DFT results

MACE-MPA-0 (machine-learned potential) predicts that Y8FeSb3Te4 (space group R-3m) has an elastic constant C44 of 38.80 GPa, a Poisson's ratio (Hill average) of 0.262, a longitudinal speed of sound in a polycrystal of 4.079 km/s, a transverse speed of sound in a polycrystal of 2.316 km/s and an elastic Debye temperature of 248.2 K.
SevenNet-l3i5+D3(BJ) (machine-learned potential) predicts that Mg2SnTe4 (space group I-42m) (remark: doubtful: it relaxed to a cell whose proportions differ from the given one's by over 8%) has an elastic constant C44 of 17.92 GPa, a Poisson's ratio (Hill average) of 0.268, a longitudinal speed of sound in a polycrystal of 2.465 km/s, a transverse speed of sound in a polycrystal of 1.387 km/s and an elastic Debye temperature of 142.9 K.
MACE-MPA-0 (machine-learned potential) predicts that NaAu5Zn (space group I-4m2) has an elastic constant C44 of 14.91 GPa, a Poisson's ratio (Hill average) of 0.390, a longitudinal speed of sound in a polycrystal of 2.944 km/s, a transverse speed of sound in a polycrystal of 1.248 km/s and an elastic Debye temperature of 157.0 K.
MACE-MPA-0 (machine-learned potential) predicts that Cr2Ni2C (space group R-3m) has an elastic constant C44 of 72.91 GPa, a Poisson's ratio (Hill average) of 0.338, a longitudinal speed of sound in a polycrystal of 5.933 km/s, a transverse speed of sound in a polycrystal of 2.933 km/s and an elastic Debye temperature of 450.1 K.
PET-OMat-S (machine-learned potential) gives Cs3FeO4 (space group I4/mmm) an elastic constant C44 of 3.43 GPa and a Poisson's ratio (Hill average) of 0.358.
Stillinger-Weber (force field) gives Cd3Hg5Se4Te4 (space group R3m) an elastic constant C44 of 16.93 GPa, a Poisson's ratio (Hill average) of 0.323, a longitudinal speed of sound in a polycrystal of 3.135 km/s, a transverse speed of sound in a polycrystal of 1.603 km/s and an elastic Debye temperature of 170.5 K.
PET-OMat-S (machine-learned potential) predicts that Mo2Co (space group I4/mcm) has an elastic constant C44 of 106.3 GPa, a Poisson's ratio (Hill average) of 0.331, a longitudinal speed of sound in a polycrystal of 6.075 km/s, a transverse speed of sound in a polycrystal of 3.054 km/s and an elastic Debye temperature of 423.2 K.
SevenNet-l3i5 (machine-learned potential) predicts that Ru4Pd5 (space group I4/mmm) has an elastic constant C44 of 79.69 GPa, a Poisson's ratio (Hill average) of 0.363, a longitudinal speed of sound in a polycrystal of 4.880 km/s, a transverse speed of sound in a polycrystal of 2.263 km/s and an elastic Debye temperature of 308.7 K.